crystalline Ga2O3 (C2/m), etch reaction 1/2 Ga2O3(s) + 3 HCl(g) + NMe3(g) → GaCl3(NMe3)(g) + 1.5 H2O(g) by ωB97M-V//r2SCAN+rVV10 (remark: only r2SCAN+rVV10 has a lab check's verdict) => total reaction energy per atom removed -1.70 eV
interfacial Al dangling bond backed by three N, with F added, in Si3N4 on the polar faces of Al0.25Ga0.75N, in Al0.25Ga0.75N, 0.7 Å from the metal-polar Al0.25Ga0.75N(0001)/Si3N4 interface (no. 1) by r2SCAN meta-GGA (remark: one site in one model; the site was built around H, so may be tight; a lower structure may be missing; not checked against measurements) => passivation reaction energy E_r (products minus reactants) using F2 molecules as the reference, with the Fermi level halfway between the Al0.25Ga0.75N band edges -5.02 eV, passivation energy E_pass (HF in, 1/2 H2 out, negative = exothermic) at midgap Fermi level of Al0.25Ga0.75N -2.20 eV
perovskite BaTiO3:Nb,N (1 Nb_Ti + 1 N_O per 8 f.u.), most stable configuration found, cell and ions fully relaxed, Cm symmetry by r2SCAN+rVV10 (remark: not checked against measurements) => effective coordination number (ECoN) of Ti 5, max. Ti displacement from ideal site 0.21 Å, average bond length at the Nb sites 1.991 Å, min. Nb bond length 1.829 Å, effective coordination number (ECoN) of Nb 5.1, max. Nb displacement from ideal site 0.22 Å
diffusion of the pair of substitutional C and a vacancy on Si sites along the (114)[1-10] symmetric tilt grain boundary in C11b WSi2 by GGA-PBEsol (remark: not checked against measurements) => migration energy barrier in the [1-10] direction 1.55 eV, migration energy barrier in the [22-1] direction 3.04 eV, excess migration barrier over bulk for the easiest direction -0.38 eV, migration barrier in the easiest direction minus the bulk's, plus the segregation energy -3.56 eV
4H-SiC, pair made of an aluminum substitutional on silicon and a scandium substitutional on silicon, 4H polytype, charge -1, spin 1/2, on the hexagonal site of Si and the quasi-cubic site of Si, about Cs symmetry, nucleus: Si with 4 C at 1.83 to 1.88 Å, 1.83 Å from the atom with the most spin, mean of 2 alike by DD-PBE0 on HSE06 geometries (remark: the isotropic part lacks core polarization) => ²⁹Si isotropic hf coupling (A_xx + A_yy + A_zz)/3 26.3 MHz, ²⁹Si dipolar hyperfine coupling T (A∥ = a_iso + 2T) 0.35 MHz
fully passivated Si(100)-2×1 with one OH on each dimer atom along one side of the row and one H on each along the other, band of the bend of OH bonded to Hf and Si (one mode per cell) at the reacting site before the step O-H* + O-HfCl3* → (O)2HfCl2* + HCl (earlier: HfCl4 binds at O-H and loses Cl as HCl), 1.2 nm² surface cell by GGA-PBEsol => vibrational frequency in the harmonic approximation 944 cm⁻¹
zinc-blende GaAs, pair made of a boron substitutional on gallium and a tellurium substitutional on arsenic, q = +1 by r2SCAN meta-GGA => mean Bader charge on 3 As atoms at 2.7 Å from the defect centre -0.52 e, mean Bader charge on 3 Ga atoms at 3.4 Å from the defect centre 0.64 e, mean Bader charge on 6 Ga atoms at 4.1 Å from the defect centre 0.67 e, mean Bader charge on 3 Ga atoms at 4.8 Å from the defect centre 0.66 e
Al (Fm-3m), helium interstitial defect, most favorable position, He 6-fold coordinated by Al by r2SCAN meta-GGA => QTAIM atomic charge q(He) -0.27 e, helium atomic volume V from Bader partitioning 5.0 Å3
α-cristobalite SiO2(101) with 4.9 single silanols per nm², band of the antisymmetric B-Cl stretch of Cl bonded to B (mixed with the skeletal bend at B bonded to two Cl and O; one mode per cell) at the reacting site after the step O-H* + BCl3 → O-BCl2* + HCl, 1.6 nm² cell by rev-vdW-DF2 (remark: such values missed their lab check in r2SCAN+rVV10; the product may have lower forms) => vibrational frequency in the harmonic approximation 906 cm⁻¹
zircon-type ZrSiO4, beryllium substitutional on silicon by r2SCAN with HSE06 band edges => most positive stable charge state 1 e, lowest stable defect charge state -2 e
amorphous phase of In-Ga-Zn-O with 1:1:2 cation stoichiometry, Zn atom (bonded to 4 O; 3.60 Å from the defect) at an O vacancy (charge +2; the missing O was bonded to 1 Ga and 3 Zn; nearest metals Zn at 2.1 Å, Zn at 2.3 Å, Ga at 2.9 Å, Zn at 2.9 Å and Zn at 3.4 Å) by r2SCAN meta-GGA (remark: such values missed their lab check; a learned potential made the glass) => ⁶⁷Zn quadrupolar coupling constant C_Q 24.5 MHz, asymmetry η_Q of the quadrupole coupling tensor 0.08
Ni(iPr-amd)2* → Ni(CH3CH(CH2)NC(CH3)NCH(CH3)CH3)(iPr-amd)* + H* on Al/Ni-terminated NiAl(110) precovered with 3.0 C2H5 per 100 Å², 1.64 nm² cell, iPr-amd: N,N'-diisopropylacetamidinate by RPBE//rev-vdW-DF2 (remark: the surface itself rearranges; the clean surface was searched harder than the layer; it binds differently on the clean surface) => E_TS(covered) − E_TS(clean), both relative to the gas phase 2.04 eV
zinc-blende GaP (F-43m), pair made of an oxygen substitutional on phosphorus and an oxygen substitutional on phosphorus, charge +2, C2v symmetry, local vibrational mode: the highest of 6 found about its light atoms, shared by the defect's O and O by r2SCAN meta-GGA => ¹⁶O → ¹⁸O isotope shift of the harmonic frequency (both defect O atoms substituted) -22.7 cm⁻¹
sapphire (Al2O3), carbon substitutional on oxygen, total magnetization (μB): 1 for q = +5, 0 for q = +4, metastable minimum for q = +4 by HISS (remark: it has rearranged away from the named sites; one charge is never the lowest (negative U); the same atoms are lower as another defect; an unsure charge correction) => total mass-weighted distortion ΔQ (+5/+4) 2.52 amu^½ Å, max. atomic displacement, +5/+4 0.29 Å
amorphous HfO2 with 6.7 OH groups/nm², surface O atom (bonded to 3 Hf; 3.7 Å below the adsorbate-free surface's top heavy atom) beside intact adsorbed HCHO, areal coverage of 0.84 per square nanometer by HSE06 ΔSCF on r2SCAN+rVV10 geometries (remark: its lab check passed, but had no case like this; one small patch, and a learned potential made the glass; at best metastable, as a reacted form is lower; a bond of the surface opens) => O 1s core-level binding energy (CLBE, from the surface's pre-adsorption vacuum level, aligned to one measured peak) 534.40 eV, E_B(O 1s) − E_B(substrate O 1s) 0.05 eV
sp²-bonded amorphous BN with a single Sb interstitial, total cell charge 0, mean over cells of the lowest-energy site by DD-PBE0 on r2SCAN geometries (remark: not checked against measurements; the glass is a bond-switching model; the guest binds to a flaw of the glass in some cells; the glass settled further in some cells) => insertion energy relative to an isolated Sb atom -1.52 eV
zirconium atom replacing aluminum at the Σ3 [1-10](111) symmetric tilt grain boundary in IrAl of CsCl type, 1 solute atom per 0.62 nm² by r2SCAN meta-GGA (remark: not checked against measurements) => E_seg,min (from a substitutional site in bulk IrAl, negative if bound) -2.49 eV
bare RuO2(110) surface, etch step CF4(g) → CF3 (on 1 Ru) + F (on 1 Ru), where the CF3 is held only through its F, with no bond from its C to the surface (CF4 breaking its C-F bond), 1.18 nm² supercell by RPBE//r2SCAN+rVV10 (remark: not checked against measurements; its electronic state is in doubt; r2SCAN+rVV10's magnetism here may be an artefact) => ΔE_ads before reaction (negative if bound) 0.30 eV
an intermediate of the gas-phase ligand exchange MoO2(acac)2 + SiH3N(CH3)2 → MoO2(N(CH3)2)(acac) + SiH3OC(CH3)(CHC(CH3)(O)), singlet, with both the old and the new bonds; acac: acetylacetonate by ωB97X-V => Mo-O bond length (bond that breaks during the reaction) 2.32 Å, Mo-O Mayer bond order (bond broken by the reaction) 0.29, Si-N bond length (bond that breaks during the reaction) 1.99 Å, Si-N Mayer bond order (bond broken by the reaction) 0.57, distance between the Mo and N atoms that become bonded in the reaction 2.14 Å, Mayer bond index of the Mo-N bond that the reaction creates 0.67
short-circuited stack of SrO-terminated SrRuO3(001) bottom electrode, tetragonal P4mm BaTiO3 (001) film and Pt(001) top electrode, 17-cation-plane film with TiO2 terminations, cubic-perovskite SrRuO3 and fcc Pt matched to the film in-plane lattice, sharp interfaces, single domain, P pointing toward the bottom interface by r2SCAN+rVV10 (remark: not checked against measurements; a band edge is near the Fermi level in r2SCAN+rVV10, so carriers may spill into the film) => mid-film out-of-plane polarization as a fraction of the bulk value 95 %
zinc-blende InP (F-43m), silicon substitutional on indium, q = +1, point group T_d by PBEsol at r2SCAN's lattice (remark: further local modes may be missing) => Si–P separation averaged over 4 neighbours of the defect's silicon atom (64-site supercell, single-k-point sampling) 2.323 Å
Ga-Zn-O in the amorphous phase (Ga:Zn at. ratio 1:1), O atom (bonded to 2 Ga and 1 Zn; 3.38 Å from the defect) at an O vacancy (charge +2; the missing O was bonded to 1 Ga and 3 Zn; nearest metals Ga at 2.1 Å, Zn at 2.2 Å, Zn at 2.3 Å, Zn at 2.4 Å and Zn at 3.7 Å) by HSE06 on r2SCAN geometries (remark: such values missed their lab check; a learned potential made the glass) => ¹⁷O quadrupole coupling constant (C_Q) 5.13 MHz
argutite (GeO2), pair made of an arsenic substitutional on germanium and a silicon substitutional on germanium, charge +1, atom: O with 1 As at 1.84 Å, 1 Ge at 1.92 Å and 1 Si at 1.93 Å, 1.8 Å from the defect by r2SCAN ΔSCF (remark: such values missed their lab check) => O 1s core-level shift relative to the perfect crystal 0.67 eV, initial-state term of ΔE_B(O 1s) (defective minus perfect crystal) 0.75 eV, core-hole screening component of the oxygen 1s XPS chemical shift vs. the defect-free crystal -0.08 eV
surface reaction CH3CH* → CH3* + CH* on θ-phase CuAl2(101) (Al/Cu termination) by RPBE//rev-vdW-DF2 (remark: not checked against measurements) => ΔE_r (each adsorbed species calculated separately) 0.27 eV
In-Zn-O in the amorphous phase (In:Zn at. ratio 1:5), O atom (bonded to 4 Zn; 3.03 Å from the defect) at an O vacancy with one H 2.2 Å away (charge -1; as H on metal; the missing O was bonded to 4 Zn; the metals nearest to the vacant site are Zn at 1.6 Å, Zn at 1.6 Å, Zn at 1.9 Å, Zn at 2.3 Å and Zn at 3.4 Å) by HSE06 on r2SCAN geometries (remark: such values missed their lab check; a learned potential made the glass; it may ionize in a larger cell; metals trap two of the electrons, and in HSE06 such forms are almost never as stable as charge +1) => ¹⁷O quadrupole coupling constant (C_Q) -3.38 MHz
CuAu-I ordered InGaAs2, rhenium substitutional on gallium, ordered phase of the alloy, minimum-energy defect configuration at each q by DD-r2SCAN (remark: not checked against measurements) => V_rel (q = 0) -1.5 Å3, slope of the defect formation energy versus biaxial strain in the (001) plane (tensile positive) for charge state 0 9 meV/%, slope of the formation energy with tensile strain under uniaxial stress along [100] of the tetragonal cell, charge 0 5 meV/%
the gas-phase ligand exchange MoOF4 + SiH2I2 → MoOF3I + SiH2FI by transition-state theory with Eckart tunneling on PBE0-D3(BJ)//ωB97X-D3(BJ) (remark: not checked against measurements; part of the path wasn't followed, so the barrier may be higher) => log10 k_HPL at 100 °C (k in cm³/molecule/s) -21.8, log10 k_HPL at 200 °C (k in cm³/molecule/s) -20.4, log10 k_HPL at 300 °C (k in cm³/molecule/s) -19.4, log10 k_HPL at 400 °C (k in cm³/molecule/s) -18.7
reaction Ir(cod)(Cp)* → Ir(cod)* + (Cp)* on Ir(100), cod: 1,5-cyclooctadiene by RPBE//rev-vdW-DF2 (remark: DFT didn't follow the whole path) => transition-state energy relative to the adsorbed reactant 0.19 eV, TS energy vs. gas-phase reactant 0.12 eV
rutile SnO2, phosphorus substitutional on oxygen, q = +3, P relaxed off-site to a vacancy–interstitial-like geometry, no electron–phonon scattering, isotropic average by HSE06 (partly with r2SCAN force constants) + T-matrix and Boltzmann transport (remark: the same calculation in r2SCAN missed its lab check on dopants that give free carriers; the defect's scattering is probably a little low) => lattice heat conductivity for 1 × 10¹⁷ defects per cubic centimetre at 300 K 47.6 W/mK, lattice thermal conductivity (LTC) with 1 × 10^18 defects/cm^3 at T = 300 K 46.7 W/mK, k_L (300 K, defect conc. 1e19 cm⁻³) 39.8 W/mK, lattice contribution to the thermal conductivity at 300 K with 1 × 10²⁰ defects per cm³ 21.0 W/mK, phonon thermal conductivity at 300 K and a defect density of 1 × 10²¹ cm⁻³ 7.24 W/mK
silicon (001)-2x1 passivated with hydrogen except at the sites involved, reaction GeCl3* + H* → GeCl2* + HCl(g) (elimination from an adsorbed fragment; the group's Cl leaves with the other site's H) at neighbouring atoms of two dimers in one row (Ge-GeCl3 and Ge-H), cell area 2.36 nm² by r2SCAN+rVV10 (remark: not checked against measurements; the path's product lies well above the lowest) => energy of reaction including desorption of the gaseous product 2.35 eV, ΔE_rxn to the adsorbed products, prior to product desorption 2.11 eV, E_des of the gas-phase product 0.23 eV
CHOH adsorbed on the (10-15) face of ruthenium with an existing adlayer of 1.8 acac/nm², 1.69 nm² cell, acac: acetylacetonate by optB88-vdW//rev-vdW-DF2 (remark: the same calculation in rev-vdW-DF2 missed its lab check on clean surfaces; the clean surface's cell may differ in width) => ΔΔE_ads vs. clean surface (positive = weaker binding) -0.02 eV
SrF2 surface with (111) orientation, reaction Sr* + PMe3(g) → Sr(PMe3)* at a top Sr atom (originally bonded to 7 F), 1.29 nm² supercell by HSE06-D3(BJ)//r2SCAN+rVV10 (remark: not checked against measurements) => energy of reaction for ligand uptake -0.70 eV